BaSr2Mn2Si4O14 (C2), neutral Mn vacancy (4-fold site), 46-atom cell, from the pure elements | r2SCAN+rVV10 | defect formation enthalpy ΔH_f: 7.50 eV
CaZnSn (F-43m), neutral Zn vacancy, 24-atom cell, from the pure elements | PBEsol | defect formation enthalpy ΔH_f: 0.48 eV
Ga3Al3P4As2 (P3m1), neutral V_P defect (site 1 of 4), 48-atom cell, from the pure elements | r2SCAN+D3(BJ) (remark: doubtful: it includes the strain energy of another functional's geometry) | defect formation enthalpy ΔH_f: 3.75 eV
Y2Pt2In3 (C2/m), neutral In_Pt defect, 28-atom cell, from the pure elements | r2SCAN | defect formation enthalpy ΔH_f: 1.88 eV